Simulation summary

When the reaction Ru(tmm)(CO)3 → Ru(tmm)(CO)2* + CO (Ru(tmm)(CO)3 = tricarbonyl(trimethylenemethane)ruthenium) on amorphous SiO2 with Si-bound CH3 groups at an areal density of 4.1 nm⁻² (A = 1.45 nm², P = 10 Pa) is calculated with transition-state theory on ωB97M-V//r2SCAN+rVV10 (remark: r2SCAN+rVV10 missed its lab check on sticking probabilities; may include the release of crowding strain; one patch of a glass that a learned potential made; the saddle may be that of another motion; the slab may have a lower form), the log₁₀ of the net reaction rate per surface site (s⁻¹) at 150 °C, side reactions ignored is -11.4, the log₁₀ of the net reaction rate per surface site (s⁻¹) at 250 °C, side reactions ignored is -8.9, the log₁₀ of the net reaction rate per surface site (s⁻¹) at 350 °C, side reactions ignored is -7.1 and the log₁₀ of the net reaction rate per surface site (s⁻¹) at 450 °C, side reactions ignored is -5.8.